{"formula": "V2O5", "sg": "P-1", "xc": "rVV10", "remark": "doubtful", "lattice parameter along the a axis [Å]": 4.282, "unit-cell parameter c [Å]": 6.724}